DFT results

Calculations on a surface Ir atom (bonded to 9 Ir, and to O of the adsorbate; 0.1 Å above the adsorbate-free surface's top heavy atom; one of 3 alike) beside intact adsorbed RuO4 on pristine Ir(111) (adsorption density 0.98 nm⁻²) with r²SCAN on r²SCAN+rVV10 geometries (remark: at best metastable, as a reacted form is lower) yield a Q_Bader of Ir (ground state) of 0.31 e, a q_Bader(Ir) with the core hole (hole charge included) of 0.13 e and a range of initial-state Ir 4f7/2 core-level shifts among like atoms (max − min) of 0.13 eV.